B on Si's site near the interface of SiO2 on the polar faces of 4H-SiC, 1.5 Å into the amorphous SiO2 from interface 2, the C face, (000-1), of 4H-SiC against SiO2, at a site bonded to 1 C + 3 O by HSE06 (remark: one site in one model; this method missed its lab check) -> ε(0/-1) − E_VBM, a-SiO2 3.41 eV, conduction band minimum of amorphous SiO2 minus the (0/-1) charge transition level 4.06 eV